First-principles data

Zn4 cluster adsorbed on clean TiN(100), unreacted with the surface
functional: RPBE
remark: the same calculation in r2SCAN+rVV10 missed its lab check; the program warned about an electronic state
energy of the heaped or upright form relative to the flat-lying form: -0.27 eV

Zn_6 cluster on a 1T-SnS2 monolayer, unreacted with the surface
functional: r²SCAN+rVV10
remark: this method missed its lab check; the flat form isn't level
energy of the heaped or upright form relative to the flat-lying form: 0.02 eV

4-atom Ni nanocluster on β-Si3N4(10-10) whose surface holds 4.5 NH2 and 4.5 NH per nm², unreacted with the surface
functional: r²SCAN+rVV10
remark: this method missed its lab check; an atom lies within the surface; a lower flat form between the capping groups may have been missed
energy of the heaped or upright form relative to the flat-lying form: -0.56 eV

5-atom Cu nanocluster on the (101) face of α-cristobalite SiO2 carrying 2.4 Me3SiO groups/nm² and 2.4 OH groups/nm², unreacted with the surface
functional: r²SCAN+rVV10
remark: this method missed its lab check; may include a change of the surface itself; an atom lies within the surface; the flat form isn't level
energy of the heaped or upright form relative to the flat-lying form: -0.42 eV

Pd_6 on clean rutile TiO2(110), unreacted with the surface
functional: HSE06+D3(BJ)//r²SCAN+rVV10
remark: the same calculation in r2SCAN+rVV10 missed its lab check; depends on the slab's thickness
energy of the heaped or upright form relative to the flat-lying form: -0.82 eV

In6 cluster adsorbed on clean TiC(100), unreacted with the surface
functional: PBEsol
remark: the same calculation in r2SCAN+rVV10 missed its lab check; a larger cell may hold a lower, longer shape
energy of the heaped or upright form relative to the flat-lying form: 0.18 eV

adsorbed Fe cluster of size n = 5 on Ag(111), unreacted with the surface
functional: RPBE
remark: the same calculation in r2SCAN+rVV10 missed its lab check
energy of the heaped or upright form relative to the flat-lying form: -0.63 eV

Ti4 cluster adsorbed on clean NiAl(110), unreacted with the surface
functional: r²SCAN+rVV10
remark: this method missed its lab check
energy of the heaped or upright form relative to the flat-lying form: 1.39 eV

Re5 cluster adsorbed on clean GaN(10-10), unreacted with the surface
functional: r²SCAN+rVV10
remark: this method missed its lab check; a larger cell may hold a lower, longer shape
energy of the heaped or upright form relative to the flat-lying form: 0.45 eV